Simulation summary

compound; theory; displacement threshold [eV]; electron threshold energy for knock-on displacement [keV]; formation energy of the Frenkel defect [eV]; return barrier Eb [eV]
GaP (Zn knock-on, strain −2.5%); VASP (LDA); 7.41; 187; 4.18; 0.363